formula & system & method & shortest bond length between an N atom of the adsorbate and an Pd atom of the surface [Å] & largest Δr(Hf–N) upon adsorption [Å] & largest Δr(Hf–C) upon adsorption [Å] & largest Δr(C–N) upon adsorption [Å] \\
\hline
HfCp(NMe2)3 adsorbed on bare Pd(111) & coverage 0.95 per nm², intact & r2SCAN+rVV10 & 2.17 & 0.129 & 0.093 & 0.021 \\